compound, symmetry, case, measured, theory, result
CuMgO2, "P-6m2, no. 187", -, -, DFT-PBEsol, density 4.570 g/cm³; mean distance to the nearest neighbour 2.019 Å; lattice constant a 3.497 Å; lattice constant c 4.112 Å; mean distance from the Cu site to its 4 nearest neighbours 2.028 Å
AlHf2O8Ta, "I-4, no. 82", -, -, DFT-r2SCAN, density 9.198 g/cm³; mean distance to the nearest neighbour 1.893 Å; lattice constant a 4.918 Å; lattice constant c 10.34 Å; mean distance from the Al site to its 8 nearest neighbours 2.234 Å
Cl2IRb3, "P-6m2, no. 187", -, -, DFT (LDA), density 3.473 g/cm³; mean distance to the nearest neighbour 3.271 Å; lattice constant a 4.509 Å; lattice constant c 12.33 Å; mean distance from the Rb site to its first shell of neighbours 3.372 Å
GaSSbTe2, "R3m, no. 160", -, -, PBE+D3(BJ), density 6.223 g/cm³; mean distance to the nearest neighbour 2.774 Å; lattice constant a 3.931 Å; lattice constant c 28.64 Å; mean distance from the Ga site to its 3 nearest neighbours 2.515 Å
GeO4Sn, "P-4m2, no. 115", -, -, DFT-PBEsol, density 6.639 g/cm³; mean distance to the nearest neighbour 1.926 Å; lattice constant a 3.389 Å; lattice constant c 5.560 Å; mean distance from the Ge site to its 4 nearest neighbours 1.885 Å
CoPd2RuSi8, "P2/m, no. 10", -, -, DFT-PBE, density 5.492 g/cm³; mean distance to the nearest neighbour 2.373 Å; lattice constant a 6.964 Å; lattice constant b 3.913 Å; lattice constant c 7.068 Å; β of the conventional cell 110.3 °
YMn2Ge2C, P4/mmm, spins alternating (110) planes, -, DFT-PBE, density 7.000 g/cm³; mean distance to the nearest neighbour 2.259 Å
CeB6, Pm-3m, -, "density = 4.69 g/cm³ (cubic, 298 K), a = 4.138 Å (cubic)", DFT-PBEsol, density 4.974 g/cm³; mean distance to the nearest neighbour 1.820 Å; lattice constant a 4.090 Å; mean distance from the Ce site to its 24 nearest neighbours 3.004 Å
BiPd5Sn, "R3m, no. 160", -, -, DFT-PBE, density 10.97 g/cm³; mean distance to the nearest neighbour 2.686 Å; lattice constant a 4.594 Å; lattice constant c 21.37 Å; mean distance from the Bi site to its 13 nearest neighbours 3.053 Å
AgAuIn6, "R-3m, no. 166", -, -, DFT-PBE, density 7.896 g/cm³; mean distance to the nearest neighbour 2.969 Å; lattice constant a 4.681 Å; lattice constant c 33.04 Å; mean distance from the In site to its 6 nearest neighbours 3.093 Å
AsIn2P, "R3m, no. 160", -, -, DFT-PBE, density 4.974 g/cm³; mean distance to the nearest neighbour 2.607 Å; lattice constant a 4.293 Å; lattice constant c 21.05 Å; mean distance from the As site to its 4 nearest neighbours 2.656 Å
SnGeTe2, Pmc21, -, -, rev-vdW-DF2, density 6.180 g/cm³; mean distance to the nearest neighbour 2.839 Å; lattice constant a 4.319 Å; lattice constant b 4.645 Å; lattice constant c 11.96 Å; mean distance from the Te site to its 3 nearest neighbours 2.915 Å
MoTe8V2W, "P-6m2, no. 187", -, -, rev-vdW-DF2, density 7.695 g/cm³; mean distance to the nearest neighbour 2.717 Å; lattice constant a 3.559 Å; lattice constant c 27.60 Å; mean distance from the Te site to its 3 nearest neighbours 2.718 Å
cubic PdSe2, -, +4.5% biaxial strain in the (001) plane, "unstrained PdSe2 (distorted pyrite-type orthorhombic, Pbca): density = 6.77 g/cm³", rVV10, density 6.629 g/cm³; mean distance to the nearest neighbour 2.495 Å; shortest distance from Se to its first shell of neighbours 2.457 Å; longest distance from Se to its first shell of neighbours 2.774 Å; strain normal to the (001) plane -4.610 %
Cd5S3SeTe, Imm2, -, -, DFT-PBE, density 5.006 g/cm³; mean distance to the nearest neighbour 2.623 Å; lattice constant a 4.339 Å; lattice constant b 4.340 Å; lattice constant c 30.47 Å; mean distance from the Cd site to its 4 nearest neighbours 2.654 Å
3R-MoSSe, R3m, -, -, PBE+D3(BJ), density 6.253 g/cm³; mean distance to the nearest neighbour 2.444 Å; lattice constant a 3.216 Å; lattice constant c 18.41 Å; mean distance from the Mo site to its 6 nearest neighbours 2.464 Å